DD-PBE0 on HSE06 geometries run on baddeleyite (zirconia), Ca_Zr–N_O center, charge +2, spin 1/2, on the O site with 3 Zr at a mean 2.09 Å, about C1 symmetry, nucleus: Zr with 7 O at 2.04 to 2.32 Å, 3.12 Å from the atom with the most spin (remark: the isotropic part lacks core polarization) finished: ⁹¹Zr anisotropic hyperfine coupling constant b (A∥ = a + 2b) = -2.27 MHz